Calculated properties

| formula | space group | system | functional | remark | formation enthalpy [eV] |
|---|---|---|---|---|---|
| Hf<sub>3</sub>TiN<sub>4</sub> | Pm-3m | V<sub>Ti</sub>[0], 32-atom cell, chemical potentials of the pure elements | r2SCAN | doubtful | 1.55 |
| Pt<sub>2</sub>Si<sub>3</sub> | P6<sub>3</sub>/mmc | Si<sub>Pt</sub>[0], supercell of 40 atoms, under platinum-rich conditions | MACE-MPA-0 (machine-learned potential) | - | 3.10 |
| titanium trisulfide (TiS<sub>3</sub>) | P2<sub>1</sub>/m | V<sub>S</sub>[0] (site 3 of 3), Ti-rich chemical potentials, 32 atoms per supercell, biaxial ε<sub>∥</sub> = -1% in (001) | PBE+D3(BJ) | - | -0.91 |
| TaNb3O8 | Cmmm | neutral Nb vacancy (site 1 of 2), 24-atom cell, from the pure elements | PBE | doubtful: it includes the strain energy of another functional's geometry | 1.21 |
| CrSe2 | P63/mmc | neutral B interstitial, under +1% of biaxial strain in the (0001) plane, 24-atom cell, Se-rich | SevenNet-0 (machine-learned potential) | doubtful: it includes the strain energy of another functional's geometry | 1.39 |
| SnGeO2 | P4/nmm | neutral O vacancy (next to 4 Ge), 32-atom cell, from the pure elements | r2SCAN+rVV10 | - | 4.34 |
| La<sub>2</sub>AgCuSb<sub>4</sub> | P-4m2 | V<sub>Sb</sub>[0] (site 2 of 3), 32-atom cell, chemical potentials of the pure elements | PBE+D3 | doubtful: it includes the strain energy of another functional's geometry | 1.41 |
| HfSiC2 | R3m | neutral C vacancy (next to 3 Hf and 1 Si), 28-atom cell, from the pure elements | LDA | doubtful: it includes the strain energy of another functional's geometry | 1.41 |
| TaW<sub>3</sub>GeSi<sub>7</sub> | Cm | V<sub>W</sub>[0] (site 2 of 3), 36-atom cell, chemical potentials of the pure elements | SevenNet-l3i5 (machine-learned potential) | - | 2.97 |
| chalcopyrite copper aluminum diselenide | - | Al<sub>Se</sub>[0], 32-atom cell, chemical potentials of the pure elements | PBE+D3(BJ) | doubtful: it includes the strain energy of another functional's geometry | 3.89 |
| Nb<sub>8</sub>CN<sub>7</sub> | P-3m1 | B<sub>i</sub>[0], 32-atom cell, chemical potentials of the pure elements | PET-MAD-S 1.6 (machine-learned potential) | - | 5.12 |
| GaSiGe2 | P1 | neutral Ge interstitial, 32-atom cell, from the pure elements | PET-OMat-S (machine-learned potential) | doubtful: it relaxed to a cell whose proportions differ from the given one's by over 8% | 0.52 |